Simulation summary

formula & system & theory & remark & standard deviation over sites at the top of the valence band of the formation energy (charge +2) [eV] \\
\hline
self-trapped-hole peroxide state (q = +2) in low-density amorphous InGaZnO4 (ρ = 5.24 g/cm³) & Fermi level at the conduction band minimum, against the perfect film & DD-PBE0 & a learned potential made the glass; not checked against measurements, and a related check on crystals missed & 0.42 \\